Simulation summary

tetragonal P42/nmc ZrO2 with Ge and Ce substituting 6.25% and 6.25% of the cations, respectively, 0 GPa, Zr28Ge2Ce2O64 quasirandom supercell, single configuration / LDA (remark: not checked against measurements) / mean optical permittivity: 5.68
wet-chemical Si-H bond oxidation by aqueous PAA (peracetic acid) in a Si(SiH3)3-H cluster representing silicon, one-step oxidation, [etchant] = 1 M, 3 extra explicit H2O / ωB97M-V/C-PCM//B3LYP-D4 (remark: this method missed its lab check; another saddle is lower in this method) / log10 of the Eyring rate per bond in s⁻¹ (25 °C, 1 mol/L of etchant): -14.4
Ge-doped GaP (F-43m, 6.25% of P sites substituted, 1.5×10²¹ cm⁻³), periodic dopants in the neutral charge state, lattice vectors of the r2SCAN-relaxed undoped host, spin-orbit effects omitted / HSE06 on r2SCAN geometries (remark: this method missed its lab check; the mass is rough, as the band is strongly mixed) / optical effective mass of the holes: 0.457 m_e / unscreened plasma energy: 2.16 eV
Cl-passivated 2×1 Si(100) surface with each dimer atom capped by a single Cl, one impact of a neutral 75 eV Ar atom, at normal incidence onto a 0 K slab, aimed 0.1 Å from the highest Si, flight line 0.75 Å from Cl (height 1.9 Å above the top) and 0.10 Å from Si (at the top) / r2SCAN molecular dynamics (remark: not checked against measurements; not converged with the k-mesh; a longer run might end differently; one trajectory, not a mean) / number of the slab's bonds left broken (between the atoms that remain, after relaxing): 10 / number of new bonds in the slab (between the atoms that remain, after relaxing): 10
HfSiO4 in I41/amd, B on Si's site next to La on Hf's site, charge 0, Cs symmetry, local vibrational mode: the highest of 3 / HSE06 at r2SCAN's lattice (remark: its lab check passed, but had no case like this) / harmonic wavenumber: 1242 cm-1
a shorted capacitor of wurtzite Zn0.67Mg0.33O (0001) between Si-ended CoSi2(111) electrodes, 8 cation planes thick, ordered alloy with zigzag chains of the rarer cation, fluorite-type CoSi2 strained to fit the film, single domain / PBEsol with a finer k-mesh on r2SCAN+rVV10 geometries (remark: the same calculation in HSE06 missed its lab check; an electrode reconstructed; an interface reacted; a band edge is near the Fermi level in r2SCAN+rVV10, so carriers may spill into the film) / electron barrier (interface that the polarization points away from): -0.45 eV / electron barrier (interface that the polarization points toward): -0.13 eV / hole barrier (interface that the polarization points away from): 2.06 eV / hole barrier (interface that the polarization points toward): 1.74 eV
rutile titanium(IV) oxide in P4_2/mnm, #136, Mn on the Ti site, charge 0, spin 3/2, about D2h symmetry, nucleus: Mn with 6 O at 1.90 to 1.93 Å, part of the defect and with the most spin / PBEsol on HSE06 geometries (remark: not checked against measurements) / quadrupole coupling eQVzz/h of ⁵⁵Mn: 11.8 MHz
m-hafnium(IV) oxide, S-Cu pair (S_O–Cu_i), charge -1, on the O site with 3 Hf at 2.04 to 2.14 Å, atom: Cu with 3 O at 1.97 to 2.42 Å, 1 S at 2.49 Å and 5 Hf at 2.63 to 2.84 Å, part of the defect / r2SCAN ΔSCF (remark: such values missed their lab check, which had only other elements) / core-level Cu 2p binding-energy shift (relative to Cu on Hf's site at charge -3): 2.66 eV / initial-state part of the Cu 2p shift (relative to Cu on Hf's site at charge -3): 3.36 eV / final-state (screening) part of the Cu 2p shift (relative to Cu on Hf's site at charge -3): -0.70 eV